Calculated properties

bcc silver, ε_[001] = +1.2%, uniaxial by OFR2 => calculated electronic band gap 0.00 eV [experiment: unstrained Ag (Fm-3m): band gap = 0 eV (a metal, no gap)]
WCu7 in Fm-3m, in the WCo7 lattice by HSE12s => net magnetization 0.46 Bohr magnetons per atom
AlOBr in Pmmn by rVV10 => effective mass of electrons 0.29 mₑ
PdNi2InSb in P3m1, +3% biaxial strain in the (0001) plane by HISS+SOC => volume per atom 16.7 Å³ per atom
InAl3As3Bi in Amm2 by HSE06 hybrid DFT => calculated minimum direct energy gap 0.704 eV, orientationally averaged effective hole mass (harmonic average) 0.163 mₑ
ScTiNb2Si2 in Ima2 by DFT (PBEsol) => DOS within ~0.4 eV of EF 0.721 states/eV per atom
Ag6AsPSe8 in Pm by DFT (PBEsol) => volume per atom 23.7 Å³ per atom
Nb3VAs4Te4 in C2, at 8 GPa by r2SCAN meta-GGA => net magnetization 0.18 Bohr magnetons per atom